Computed values

formula, symmetry, case, method, result
Sc3BSn, Pm-3m, -, PBEsol, lowest optical phonon at the zone centre (negative if imaginary) 127.5 cm⁻¹
Ni2Si, Pnma, +1% uniaxial strain along [001], PET-OMAD-S (machine-learned potential), "energy relative to the unstrained cell 0.821 meV/atom; uniaxial stress, positive in tension 2.429 GPa"